{"compound": "HfZrCN", "space_group": "P4mm", "system": "Sn_Zr (next to 2 C and 4 N), 1-in-12 replacement", "method": "r²SCAN+SOC", "remark": "doubtful: it includes the strain energy of another functional's geometry", "ΔE_sub [eV]": 6.18}
{"compound": "(010) CaRhBi surface", "space_group": "Pnma", "system": "9.3 Å slab", "method": "DFT (PBEsol)", "surface energy σ [J m⁻²]": 0.85}
{"compound": "Mg2NbIn", "space_group": "P4/mmm", "system": "V_In^0, 32 atoms per supercell, pure elements as reference", "method": "vdW-DF2", "E_f [eV]": 1.82}
{"compound": "Ti6Ga2C", "space_group": "P-62m", "system": "neutral C-on-Ga antisite, 27-atom cell, from the pure elements", "method": "HSE06 hybrid DFT", "remark": "doubtful: it includes the strain energy of another functional's geometry", "E_f [eV]": 1.63}